Simulation summary

Pt<sub>6</sub>FeTa [P4/mmm] by r2SCAN meta-GGA -> largest atomic moment 3.53 μB, magnetisation 0.40 T, size of the spin polarisation at Fermi level 41 %, lead of parallel spins over the best other order 18 meV per magnetic atom